Computed values

Crystal; Symmetry; Method; Remark; Result
Cd2Zn2S3Te; #156; HSE06 hybrid DFT; -; calculated VBM–CBM gap 0.40 eV
HgMg3O4; P-4m2; DFT (PBEsol); doubtful; "average electronic part of the relative permittivity 4.579; zero-frequency electronic refractive index (directional average) 2.140"